- Hf3SnO8 [P1]: r2SCAN+rVV10 ΔEf -3.35 eV atom⁻¹
- In2AlP3 [I-4m2, No. 119]: r2SCANh net magnetic moment μ 0.00 Bohr magnetons per atom
- ZnScGaO4 [R3m, No. 160]: r2SCAN meta-GGA static dielectric constant κ 14.5
- RbAlTi3O8 [Cm], (100) surface: r2SCAN meta-GGA specific surface energy 0.60 J/m²
- CuMg2InSe4 [I-4], temperature: 300: r2SCAN meta-GGA c-axis lattice thermal conductivity at 300 K from the Boltzmann transport equation with r2SCAN 5.74 W/m-K, increase in κL from natural abundance to isotopically pure at 300 K in r2SCAN 1.36 %
- Rb2Au3 [Immm, No. 71]: r2SCAN+rVV10 min ω_opt(Γ) 51 cm⁻¹, maximum zone-center phonon frequency without the nonanalytic correction 151 cm⁻¹
- HfZr [P-6m2, No. 187]: Ziman's formula (on r2SCAN's electron-phonon coupling, with PBEsol's spin-orbit correction) (1/ρ)(dρ/dT) of the phonon-limited resistivity at 300 K in r2SCAN with any SOC correction 0.349 % per K
- AgCuCdSnSe4 [I-4, No. 82]: r2SCAN+rVV10 rigidity modulus 16 GPa, elastic modulus (E) 44 GPa
- Cu2CdSiTeSe3(001) surface [Cm, No. 8]: r2SCAN meta-GGA (remark: may be polar) specific surface energy 0.68 J/m²
- CaSnO3 [R-3, No. 148]: r2SCANh (remark: without LO-TO splitting) highest-frequency Γ mode without LO–TO splitting 637 cm⁻¹
- DyAlCO [R-3m, No. 166], no spin: r2SCAN meta-GGA volume 13.3 A^3/atom
- Ho4NiGa12 [Im-3m, No. 229]: r2SCAN meta-GGA volume 17.9 A^3/atom